First-principles data

According to one-shot HSE06 on r2SCAN+rVV10 orbitals and geometries, a freestanding (001)-oriented monoclinic ZrO2 (P21/c) thin film with a thickness of 6 cation layers (2×1 lateral cell (54 Å²), no adsorbates, 2 substitutional Dy at Zr sites and 1 V_O, dopants in the subsurface cation layer) (remark: not checked against measurements; includes a lasting rearrangement of the host; the k-mesh can miss a band edge; 4f levels left out) has an ionization energy (IE) on the side nearer the dopant atoms of 8.29 eV, an ionisation potential of the surface furthest from the dopants of 8.86 eV, an electron affinity of the surface near the dopants of 2.89 eV, an EA (far face) of 3.46 eV and a computed E_gap (counting any surface states) of 5.40 eV. According to RPBE on r2SCAN geometries, diffusion of interstitial Fe in HfB2 (P6/mmm) (remark: not checked against measurements; may not be converged with the cell's size; a moment differs between the k-meshes; a structure wasn't relaxed in its final electronic state) has a solution energy at the highest saddle point, relative to bulk Fe of 8.98 eV. According to PBEsol on HSE06 geometries, Al replacing Si paired with antisite Si on the C sublattice (Al_Si–Si_C) in 4H-SiC (4H polytype, charge 0, spin 1/2, on the quasi-cubic site of C and the quasi-cubic site of Si, about C3v symmetry, nucleus: Si with 4 C at 1.90 Å, 3.2 Å from the atom with the most spin) has a ∫(ρ↑ − ρ↓) dV over the atom's Voronoi cell of 0.004 electrons. At the HSE06 level, Cd replacing Sb (Cd_Sb) in orthorhombic Sb2Se3 (substitutional on Wyckoff site 4c, surrounded by 6 selenium atoms at a mean 2.95 Å, atoms taken from and returned to the pure elements) (remark: not checked against measurements) shows a formation energy with the Fermi level at midgap of -0.42 eV, a lowest-formation-energy charge state at midgap of -1 e, an E_f(q = +1, E_F = E_VBM) of -0.43 eV and an E_f(q = -1, E_F = E_VBM) of 0.30 eV. At the LAK on r2SCAN geometries level, a Zn atom (with a share of the trapped electrons; neighbours O at 1.96, 1.97 and 2.18 Å; nearest metal Zn at 2.51 Å; 1.55 Å from the defect) at an O vacancy with one H 2.1 Å away (charge -1; as H on metal; the missing O was bonded to 1 In and 3 Zn; the metals nearest to the vacant site are Zn at 1.6 Å, Zn at 1.9 Å, In at 2.0 Å, Zn at 2.7 Å and Zn at 3.3 Å) in amorphous indium gallium zinc oxide with an atomic ratio of In:Ga:Zn = 3:1:1 (remark: such values missed their lab check; a learned potential made the glass; it may ionize in a larger cell; metals trap two of the electrons, and in HSE06 such forms are almost never as stable as charge +1) shows a C_Q (e²qQ/h) of ⁶⁷Zn of 20.2 MHz and an asymmetry η_Q of the quadrupole coupling tensor of 0.16. According to r2SCAN with semicore states, an O atom (bonded to 2 Ga and 2 Zn at 1.85 to 2.35 Å) in amorphous Ga-Zn oxide (Ga:Zn = 1:5) (defect-free, quenched sample 4) (remark: such values missed their lab check; a learned potential made the glass; the sign means little, as η is near 1) has a ¹⁷O QCC (C_Q) of -4.06 MHz. At the r2SCAN level, an O atom (bonded to 1 In and 2 Ga; 1.65 Å from the defect) at an O vacancy (charge +2; the missing O was bonded to 3 Ga; nearest metals Ga at 1.6 Å, Ga at 2.0 Å, Ga at 2.1 Å, In at 2.9 Å and Ga at 3.6 Å) in amorphous In-Ga oxide (In:Ga = 1:5) (remark: such values missed their lab check; a learned potential made the glass) shows a ¹⁷O QCC (C_Q) of 5.64 MHz and an asymmetry η_Q of the quadrupole coupling tensor of 0.27. According to optB88-vdW//rev-vdW-DF2, the dissociation of adsorbed TaBr5 into adsorbed TaBr4 and adsorbed Br on the Al-terminated (110) surface of Al3Ta precovered with 7.2 Br per nm² (slab cell with a surface area of 1.4 nm²) (remark: the same calculation in rev-vdW-DF2 missed its lab check on clean surfaces' barriers; the surface itself rearranges; the layer has a lower arrangement that the search missed; the layer rearranges into a higher form than its reference, and a lower one may exist; may include a further rebuilding of the surface; only an estimate, as no saddle converged) has an activation energy from the adsorbed reactant of 1.03 eV. According to optB88-vdW//rev-vdW-DF2, the reaction Co(Me-amd)2* → Co(CH3NC(CH2)NCH3)(Me-amd)* + H* on Si-terminated CoSi2(111) precovered with 6.1 I per nm² (1.49 nm² cell, Me-amd: N,N'-dimethylacetamidinate) (remark: the same calculation in rev-vdW-DF2 missed its lab check on clean surfaces' barriers; the surface itself rearranges; the search may have missed a lower arrangement of the layer; it binds differently on the clean surface) has a transition-state energy relative to that on the clean surface, both referenced to the gas phase of 3.94 eV. At the HISS level, a Si dangling bond back-bonded to three N atoms near the interface of Si3N4 on the polar faces of Al0.25Ga0.75N (1.0 Å into the amorphous Si3N4 from interface 2, the N face, (000-1), of Al0.25Ga0.75N against Si3N4, total charge 0, reaction: Si-H + NH3 → Si-NH2 + H2) (remark: one path at one site in one model; not checked against measurements) shows a barrier for the forward reaction of 2.26 eV, an activation energy for the reverse reaction, E_a,r of 1.36 eV and a reaction energy of 0.90 eV. According to BEEF-vdW on rescaled rev-vdW-DF2 geometries, C out-diffusion at the Si/Ti-terminated Ti5Si3(0001) surface (2.1 C/nm², most stable site at 2.15–4.3 Å depth → most stable site at depth ≤ 2.15 Å) (remark: not checked against measurements) has a zero-point-exclusive overall barrier height of 3.37 eV. According to PBEsol ΔSCF on r2SCAN+rVV10 geometries, an O atom (in a molecule with no bond to the surface; bonded to C and Hf; O-C 1.43 Å, O-Hf 1.94 Å; one of 3 alike) of intact adsorbed Hf(OtBu)4 on β-Si3N4(0001) slab terminated by 6.0 NH2 and 6.0 NH per square nanometer of surface (adsorption density 0.67 nm⁻²) (remark: not checked against measurements) has a core-level O 1s binding-energy shift (relative to O bonded to C and Hf in gaseous Hf(OtBu)4) of -0.60 eV. At the r2SCAN on r2SCAN+rVV10 geometries level, a surface O atom (bonded to 2 Zr, and to Zn of the adsorbate; 0.1 Å above the adsorbate-free surface's top heavy atom; one of 2 alike) beside the adsorbed product of the step ZnEt* → Zn* + Et* (earlier: ZnEt2 dissociates at its bond to Et) on ZrO2(-111) (monoclinic, clean surface) (adsorption density 0.75 nm⁻²) (remark: the product may have lower forms) shows a ground-state q_Bader(O) of -1.24 e, a QTAIM charge of O in the presence of the core hole, including the hole's charge of -0.77 e and a range of initial-state O 1s core-level shifts among like atoms (max − min) of 0.34 eV. At the rev-vdW-DF2 level, SiH2I_ad on the NiSi(111) facet terminated by both Ni and Si and already bearing PF3 at a surface density of 2.6 nm⁻² (slab cell with a surface area of 1.16 nm²) shows a shortest Si(adsorbate)–Si(surface) bond length of 2.37 angstrom, a shortest I–Si bond length between adsorbate and surface of 3.06 angstrom, a silicon–hydrogen bond length in the adsorbate of 1.49 angstrom and a silicon–iodine bond length in the adsorbate of 2.50 angstrom. According to r2SCAN+rVV10//rev-vdW-DF2, adsorbed NH2 on Rh(211) (cyclopentadienyl precoverage 1.7 nm⁻²) (slab cell with a surface area of 1.78 nm²) (remark: the same calculation in rev-vdW-DF2 missed its lab check on clean surfaces; the search may have missed a lower arrangement of the layer; the slab's lower magnetic state isn't used) has a formation energy relative to NH3(g) and H2(g) of -0.99 eV. At the PBEsol ΔSCF on r2SCAN+rVV10 geometries level, a surface Ru atom (bonded to 9 Ru, and to O of the adsorbate; 0.1 Å above the adsorbate-free surface's top heavy atom; one of 3 alike) beside intact adsorbed Hf(OiPr)4 on uncovered (0001) face of ruthenium (adsorption density 0.63 nm⁻²) (remark: its lab check passed, but had no case like this) shows a Ru 3d5/2 BE (vs. E_F, one-point calibration to experiment) of 279.87 eV and a Ru 3d5/2 core-level shift with respect to the substrate line of -0.12 eV. According to transition-state theory with Eckart tunneling on PBE0-D3(BJ)//ωB97X-D3(BJ), the gas-phase abstraction step Co(TMEDA)Cl2 + OH → Co(CH3N(CH3)CH2CHN(CH3)CH3)Cl2 + H2O (tmeda: tetramethylethylenediamine) (remark: not checked against measurements; spin-contaminated; part of the path wasn't followed, so the barrier may be higher; a far lower saddle may exist) has a log10 of the high-pressure-limit rate constant (cm³ molecule⁻¹ s⁻¹) at 100 °C of -12.1, a log10 of the high-pressure-limit rate constant (cm³ molecule⁻¹ s⁻¹) at 200 °C of -12.2, a log10 of the high-pressure-limit rate constant (cm³ molecule⁻¹ s⁻¹) at 300 °C of -12.3 and a log10 of the high-pressure-limit rate constant (cm³ molecule⁻¹ s⁻¹) at 400 °C of -12.3. According to RPBE//r2SCAN+rVV10, the reaction O-H* + O-SiCl3* → (O)2SiCl2* + HCl (later ligand exchange; following O-H* + SiCl4 → O-SiCl3* + HCl; the grafted Si is bonded to two O of the surface) on (-111) surface of monoclinic HfO2, hydroxylated with 2.3 terminal and 2.3 bridging OH per nm² (A_cell = 1.31 nm²) (remark: not checked against measurements; other bonds change too) has a reaction energy to the separated products of 0.63 eV, a reaction energy to the adsorbed products, before desorption of 0.71 eV and a volatile by-product desorption energy of -0.07 eV. According to DD-PBE0 on r2SCAN geometries, an extra Ag atom in amorphous TiO2 (Fermi level at mid-gap) (remark: not checked against measurements; a learned potential made the glass) has a thermodynamically stable charge state of 1 e. At the r2SCAN on r2SCAN+rVV10 geometries level, a Cl atom (bonded to Ta; Cl-Ta 2.26 Å) of intact adsorbed TaCl5 on clean Ge(100)-p(2×2) with buckled dimers (adsorption density 0.78 nm⁻²) shows a ground-state q_Bader(Cl) of -0.49 e. At the PBEsol level, the band of the Si-O stretch of OH bonded to Si and Y (one mode per cell) at the reacting site before the step Y-O-H* + HfCl4 → Y-O-HfCl3* + HCl (earlier: YCp3 binds at O-H and loses Cp as CpH, then H2O replaces the grafted group's Cp with OH, releasing CpH (twice)) on SiO2(101) (α-cristobalite, 4.9 single silanols/nm²) (1.6 nm² per periodic cell) (remark: such values missed their lab check in r2SCAN+rVV10; one OH had gained or lost an atom beforehand, which the equation doesn't show) shows a harmonic frequency of 855 cm^-1. According to ωB97M-V/C-PCM//B3LYP-D4, the wet-etch step in which NH2O⁻(aq) cleaves the Si-Si bond of SiH3-SiH3 (cluster model of Si) (explicit solvation by 3 further H2O, 1 mol dm⁻³ etchant, by an associative mechanism) (remark: this method missed its lab check; in ωB97M-V/SMD it lies below a neighboring minimum, so is no barrier from that side; the vibrations don't confirm a saddle) has a Gibbs energy of the second transition state relative to the separated reactants (Si-O forms and Si-Si breaks, 25 °C) of 31.8 kJ/mol. According to r2SCAN, B_Si at the coincidence-site-lattice interface between Si-terminated NiSi2(111) and N-terminated TiN(111) (Γ = 1/0.88 atoms/nm², 7:12 interface supercell, twisted by 10.9°, TiN lattice strained -2.8% and -2.8%) (remark: this method missed its lab check; an idealized interface, with no sites tried inside the TiN; the conductor would break within itself first; the fracture surfaces are metastable) has a Rice-Wang change in cleavage work per impurity atom (negative when embrittling), impurity left on the TiN side of the cleaved interface of -1.22 eV and an areal change in work of separation caused by the solute (negative if embrittling), solute on the TiN fracture surface of -0.22 J m-2. At the harmonic transition-state theory on r2SCAN+rVV10//rev-vdW-DF2 level, the reaction HCl* + O* → OH* + Cl* on Al/Ru-terminated RuAl(110) (remark: the same calculation in rev-vdW-DF2 missed its lab check on barriers; the slab's lower magnetic state isn't used) shows a 200 °C forward rate constant per site at unit coverages, log10(k/s⁻¹) of 13.0, a 300 °C forward rate constant per site at unit coverages, log10(k/s⁻¹) of 13.0, a 400 °C forward rate constant per site at unit coverages, log10(k/s⁻¹) of 12.9 and a log10(k_rev/s⁻¹) at 300 °C, per site at unit coverages of 5.0. At the r2SCAN level, Ga-site Fe at the As core of the vacancy-type Frank partial dislocation in GaAs (F-43m) (Burgers vector b = 1/3⟨111⟩, dislocation line ∥ ⟨110⟩, stacking fault plane (111), most stable core found, defect spacing along the line 16.0 Å) (remark: this method missed its lab check in Si; includes the potential of a charged line, which depends on the cell) shows a dislocation binding energy for a Fermi level 0.09 eV above the valence band maximum, positive if attractive of 0.76 eV and a dislocation binding energy for a Fermi level 0.85 eV above the valence band maximum, positive if attractive of 0.54 eV. At the r2SCAN level, diffusion of the interstitial N along the coincidence interface of B20 CoSi(001) with Ti-terminated TiN(111) (matched at 6:15 surface cells, rotated by 0°, TiN strained by 1.5% and -2.4%) (remark: this method missed its lab check; an idealized interface; the host has moments that may be an artifact; not relaxed in its magnetic state; r2SCAN probably overstates its magnetism; the interface was relaxed in a higher electronic state) shows a migration activation energy E_a,m parallel to [100] of 1.53 eV, a migration activation energy E_a,m parallel to [010] of 1.79 eV, an excess migration barrier over bulk for the easiest direction of 0.44 eV and a migration barrier in the easiest direction minus the bulk's, plus the segregation energy of -3.23 eV. At the LAK on r2SCAN geometries level, an O atom (bonded to 2 In, 1 Ga and 1 Zn; 3.08 Å from the defect) at an O vacancy (charge +2; the missing O was bonded to 2 In, 1 Ga and 1 Zn; nearest metals In at 2.3 Å, In at 2.3 Å, Ga at 2.3 Å, Zn at 2.4 Å and Ga at 3.6 Å) in amorphous In-Ga-Zn oxide (In:Ga:Zn = 3:2:1) (remark: such values missed their lab check; a learned potential made the glass; includes a lasting rearrangement of the glass) shows a ¹⁷O QCC (C_Q) of -2.87 MHz. At the HSE06 ΔSCF on r2SCAN+rVV10 geometries level, a surface O atom (bonded to 2 H and Ta; donating an H bond to Cl; 2.0 Å below the adsorbate-free surface's top heavy atom) beside the adsorbed product of the step O-H* + TaCl5 → O-TaCl4* + HCl on amorphous Ta2O5 with a surface OH density of 4.7 nm⁻² (adsorption density 0.79 nm⁻²) (remark: its lab check passed, but had no case like this; one small patch, and a learned potential made the glass; the surface is metastable, as it has a lower form; the product may have lower forms) shows a binding energy E_b of the oxygen 1s level with respect to the vacuum level of the surface without adsorbates (calibrated to one measured line) of 538.64 eV and an O 1s core-level shift with respect to the substrate line of 3.32 eV. According to PBEsol, polar orthorhombic (Pca21) Hf0.5Zr0.5O2 with Sc on 9.38% of the cation sites and V on 9.38% of the cation sites (fully relaxed (zero stress), one Hf13Zr13Sc3V3O64 SQS realization, single ferroelectric domain, Voigt axes 1 ∥ long lattice vector and 3 ∥ P counted from fluorite) (remark: not checked against measurements) has an elastic tensor component C44 of 70 GPa, an elastic tensor component C55 of 22 GPa and an elastic tensor component C66 of 72 GPa. At the r2SCAN with semicore states level, an O atom (bonded to 1 Ga and 2 Zn at 1.82 to 1.95 Å) (the 3rd highest in coupling of 3 such) in amorphous gallium zinc oxide with an atomic Ga:Zn ratio of 1:1 (defect-free, melt-quenched sample 5) (remark: such values missed their lab check; a learned potential made the glass) shows a ¹⁷O QCC (C_Q) of 3.97 MHz. According to PBE0-D3(BJ)/SMD//B3LYP-D4, the aqueous cleavage of the Si-O bond of Si(OSiH3)2(OH)-OH (a cluster model of SiO2) by HO2⁻ (keeping its O-O bond) (3 further explicit waters, etchant at 1 mol/L, an alternative to the lowest path found, associative path) (remark: this method missed its lab check) has a ΔG‡(25 °C, largest rise from reactants or any earlier minimum) of 77.6 kJ mol⁻¹. At the r2SCAN+rVV10 level, the reaction Si-CH3 + HBr → Si-Br + CH4 of one molecule with one Si-CH3 bond in amorphous Si40C44H60 (SiC:H, [H] = 42 at.%) (at one 1.89 Å bond picked as typical, with the attacked Si bonded to 3 C and 1 Si, and the leaving C to 3 H and 1 Si at angles of 107°, 107° and 119° to the bond, at the transition state) (remark: the glass is a bond-switching model; the highest of 2 saddles) shows a Si–C distance (attacked atom to leaving atom) of 2.43 angstrom, a Si–Br distance (attacked atom to the molecule's Br) of 3.38 angstrom, a d(Br_molecule–H_transferred) of 2.47 angstrom and a distance d(C–H) between the leaving and transferred atoms of 1.12 angstrom.